Computed values

| compound | case | theory | remark | Marcus activation energy for electron capture by the defect in charge state +3 [eV] | classical hole capture barrier at charge +2 from the configuration coordinate diagram [eV] | nonradiative hole capture barrier in the Marcus approximation, charge state +2 before capture [eV] |
|---|---|---|---|---|---|---|
| 4H-silicon carbide | Be replacing C (Be_C), at the k site of C, total magnetic moment 1 μ_B for q = +3 and 0 μ_B for q = +2 | DD-r²SCAN | it has rearranged away from the named sites; a lower electronic state was found; such barriers missed their lab check, and real ones can be far lower | 1.16 | 0.04 | 0.03 |